First-principles data

| Compound | Symmetry | Case | Theory | Remark | Result | experiment |
|---|---|---|---|---|---|---|
| GeSSe | C2/m | - | r2SCAN+D3(BJ) | - | mass density 3.695 g/cm3; avg. NN distance rNN 2.276 Å; unit-cell edge length a 10.76 Å; unit cell dimension b 5.994 Å; lattice constant c 6.138 Å; cell angle beta (conventional cell) 123.5 ° | GeSSe (α): density 4 g/cm³ |
| PbSnCa2AsP | Pm | 2/2 superlattice | DFT (LDA) | doubtful: it includes the strain energy of another functional's geometry | heat of formation -0.73 eV atom⁻¹ | - |
| PdPtNi2Ge2 | P21/m | 2 + 2 superlattice | DFT (r2SCAN) | - | average volume per atom 13.5 Å³/atom | - |
| BeCu2SiSe4 | Amm2 | - | DFT (r2SCAN) | - | density of states within about 0.4 eV of the Fermi energy 0.158 states/eV per atom | - |